We ran r2SCAN meta-GGA on Nb₂Co₂SiGe (space group Pmc2₁) ((4+4) SL) and found that its mean distance from Si to its 9 nearest neighbours is 2.492 Å.